Compound	Case	Method	Remark	Result
gas-phase reaction of PtCl2(CO)2 with SiH2Cl2 giving the oxidative-addition product PtH(SiHCl2)Cl2(CO)2	-	ωB97M-V//ωB97X-D3(BJ)	this method missed its lab check on activation energies	activation enthalpy ΔH‡ at 298 K for the singlet pathway from isolated reactants 87.3 kJ/mol
α-quartz SiO2	C at an interstitial site, charge +1, spin 1/2, about C1 symmetry, nucleus: Si with 3 O at 1.58 to 1.59 Å and 1 C at 2.00 Å, 2.64 Å from the atom with the most spin	r2SCAN on HSE06 geometries	a lower, rearranged state exists	N↑ − N↓ in the atom's Voronoi cell 0.096 electrons